{"compound": "CO on monoclinic HfO2(001) after fluorination to 7.6 bridging F per square nanometre", "system": "molecularly adsorbed at 0.95 per nm²", "method": "r2SCAN+rVV10", "remark": "one of several forms of this termination; the surface is metastable, as it has a lower form", "shortest C(adsorbate)-Hf(surface) bond length [Å]": 2.51, "largest change in C–O bond distance upon adsorption [Å]": -0.006}